| compound | space group | system | theory | result |
|---|---|---|---|---|
| YTiNbIr2 | I-4m2 | - | r2SCAN meta-GGA | unit-cell parameter a 4.344 Å; unit cell dimension c 10.51 Å |
| CaPt3Al2 | P6/mmm | - | r2SCAN meta-GGA | unit-cell parameter a 5.578 Å; unit cell dimension c 3.922 Å |
| Ta5B2P | Fmmm | substitutional Sn on the Ta site (Sn_Ta) (4-fold site), 1 out of 20 | r2SCAN meta-GGA | unit-cell parameter a 8.720 Å; b-axis length 8.690 Å; unit cell dimension c 11.56 Å; doped-site bond distance d_avg, averaged over the 4 nearest neighbours 2.528 Å; volumetric strain based on volume per atom 0.419 % |
| Ba6NiCu | P-31c | substitutional Co on the Ni site (Co_Ni), 1 out of 4 | r2SCAN meta-GGA | unit-cell parameter a 7.833 Å; unit cell dimension c 15.06 Å; doped-site bond distance d_avg, averaged over the 6 nearest neighbours 3.041 Å; volumetric strain based on volume per atom -0.505 % |
| Sr3CaF8 | I4/mmm | substitutional Bi on the Ca site (Bi_Ca), 1 out of 4 | r2SCAN meta-GGA | unit-cell parameter a 5.720 Å; unit cell dimension c 11.56 Å; doped-site bond distance d_avg, averaged over the 8 nearest neighbours 2.553 Å; volumetric strain based on volume per atom 1.857 % |
| Ta2WSe2Te4 | P3m1 | - | r2SCAN+rVV10 | unit-cell parameter a 3.540 Å; unit cell dimension c 21.32 Å |
| La12AgAl3 | P4/mmm | Cd substituting for Al (site 2 of 2), 1 in 6 | r2SCAN meta-GGA | unit-cell parameter a 4.989 Å; unit cell dimension c 20.05 Å; doped-site bond distance d_avg, averaged over the 12 nearest neighbours 3.560 Å; volumetric strain based on volume per atom 0.643 % |
| Fe11Si5 | Pm-3m | substitutional Li on the Fe site (Li_Fe) (next to 8 Fe), 1 out of 22 | r2SCAN meta-GGA | unit-cell parameter a 5.511 Å; doped-site bond distance d_avg, averaged over the 8 nearest neighbours 2.417 Å; volumetric strain based on volume per atom -1.335 % |
| HfNbAu | P4/nmm | - | r2SCAN meta-GGA | unit-cell parameter a 3.452 Å; unit cell dimension c 9.459 Å; theoretical density 13.80 g/cm3; mean nearest-neighbour (NN) spacing 2.834 Å; shortest interatomic contact 2.827 Å |
| Li2TaNbO6 | P4mm | Mo substituting for Nb, 1 in 4 | r2SCAN meta-GGA | unit-cell parameter a 5.519 Å; unit cell dimension c 4.065 Å; doped-site bond distance d_avg, averaged over the 5 nearest neighbours 1.923 Å; volumetric strain based on volume per atom -0.390 % |
| SnPt2S2Se4 | C2/m | substitutional Cl on the Se site (Cl_Se) (next to 3 Pt), 1 out of 12 | r2SCAN+rVV10 | unit-cell parameter a 12.91 Å; b-axis length 3.715 Å; unit cell dimension c 8.464 Å; doped-site bond distance d_avg, averaged over the 3 nearest neighbours 2.576 Å; volumetric strain based on volume per atom -0.366 % |
| Ru5AuGa6 | Immm | - | r2SCAN meta-GGA | unit-cell parameter a 4.267 Å; b-axis length 6.085 Å; unit cell dimension c 12.78 Å; theoretical density 11.22 g/cm3; mean nearest-neighbour (NN) spacing 2.566 Å; shortest interatomic contact 2.543 Å |
| HgGeO3 | R-3c | - | HSE06 hybrid DFT | unit-cell parameter a 5.291 Å; unit cell dimension c 13.15 Å; theoretical density 10.04 g/cm3; mean nearest-neighbour (NN) spacing 1.986 Å; mean bond length at the Ge site for 6-fold coordination 1.926 Å |
| stannite Cu2CdSnTe4 | - | substitutional I on the Te site (I_Te), 1 out of 16 | r2SCAN meta-GGA | unit-cell parameter a 6.272 Å; unit cell dimension c 12.47 Å; doped-site bond distance d_avg, averaged over the 4 nearest neighbours 2.912 Å; volumetric strain based on volume per atom 1.382 % |
| TiMo2GaC2 | P63/mmc | substitutional Cd on the Ga site (Cd_Ga), 1 out of 8 | r2SCAN meta-GGA | unit-cell parameter a 2.995 Å; unit cell dimension c 18.73 Å; doped-site bond distance d_avg, averaged over the 12 nearest neighbours 2.919 Å; volumetric strain based on volume per atom 0.828 % |
| NbFe4Pt5 | P4/mmm | - | r2SCAN meta-GGA | unit-cell parameter a 2.759 Å; unit cell dimension c 18.89 Å; theoretical density 14.91 g/cm3; mean nearest-neighbour (NN) spacing 2.693 Å; shortest interatomic contact 2.679 Å |